{"formula": "SiGe7", "sg": "Pmm2", "xc": "PBEsol", "energy of formation [eV per atom]": 0.01}
{"formula": "zinc-blende CdTe", "observed": "formation enthalpy -102.5 kJ/mol (ZnS type, 298 K)", "xc": "r2SCAN+rVV10", "remark": "doubtful: it includes the strain energy of another functional's geometry", "energy of formation [eV per atom]": -0.51}
{"formula": "Fe2CuPt3Ni2", "sg": "Pmmm, no. 47", "xc": "PBEsol", "remark": "not the ground state", "energy of formation [eV per atom]": -0.12}
{"formula": "Re3Fe3Pt2", "sg": "Amm2", "xc": "WC", "remark": "doubtful: it includes the strain energy of another functional's geometry", "energy of formation [eV per atom]": -0.06}
{"formula": "V2Mo2Ge3Si5", "sg": "Amm2, no. 38", "xc": "AM05", "energy of formation [eV per atom]": -0.46}
{"formula": "rutile VO2", "sg": "P42/mnm", "observed": "formation enthalpy -713 kJ/mol (tetragonal)", "xc": "PBEsol", "remark": "doubtful: it includes the strain energy of another functional's geometry", "energy of formation [eV per atom]": -2.44}
{"formula": "PbTiO2Te", "sg": "Pmm2", "xc": "r2SCAN", "remark": "doubtful: it includes the strain energy of another functional's geometry", "energy of formation [eV per atom]": -1.64}
{"formula": "TiTaSiGe", "sg": "Pmmm", "xc": "PBEsol", "remark": "doubtful: it includes the strain energy of another functional's geometry", "energy of formation [eV per atom]": -0.40}
{"formula": "ScAlO3", "sg": "R32, no. 155", "case": "R3 order with 29% unlike pairs", "xc": "SevenNet-0 (machine-learned potential)", "energy of formation [eV per atom]": -3.25}
{"formula": "Cd5ZnO6", "sg": "P-3m1, no. 164", "xc": "LDA", "energy of formation [eV per atom]": -1.20}
{"formula": "GeSe", "sg": "P6_3mc, no. 186", "observed": "GeSe (Pnma): formation enthalpy -50.3 kJ/mol (298.15 K)", "xc": "SCAN", "remark": "doubtful: it includes the strain energy of another functional's geometry", "energy of formation [eV per atom]": -0.04}
{"formula": "W7Re", "sg": "C2/m, no. 12", "xc": "r2SCAN", "energy of formation [eV per atom]": 0.01}
{"formula": "NbSi2C3", "sg": "Imm2, no. 44", "xc": "SevenNet-l3i5 (machine-learned potential)", "energy of formation [eV per atom]": -0.05}
{"formula": "Pb3Ge2Sn", "sg": "P3m1, no. 156", "xc": "r2SCAN", "remark": "doubtful: it includes the strain energy of another functional's geometry", "energy of formation [eV per atom]": 0.19}
{"formula": "Al2AsSb", "sg": "R3m", "xc": "PBEsol+D3(BJ)", "energy of formation [eV per atom]": -0.18}
{"formula": "Cd7SSe2Te4", "sg": "Cm, no. 8", "xc": "SevenNet-0 (machine-learned potential)", "energy of formation [eV per atom]": -0.54}